Within hybrid DFT (HSE06), Cu2O(SO4) (P-1, #2) is found to have a Heyd–Scuseria–Ernzerhof (HSE06) energy gap Eg of 3.51 eV. Be2MnO3 (Cmc21) was studied in hybrid DFT (HSE06), where its Heyd–Scuseria–Ernzerhof (HSE06) energy gap Eg equals 4.38 eV. Within hybrid DFT (HSE06), As4Te3 (R-3m, #166) is found to have a Heyd–Scuseria–Ernzerhof (HSE06) energy gap Eg of 0.00 eV. zinc-blende InP was studied in hybrid DFT (HSE06), where its Heyd–Scuseria–Ernzerhof (HSE06) energy gap Eg equals 1.35 eV. Experimentally, it has a band gap of 1.35 eV (300 K).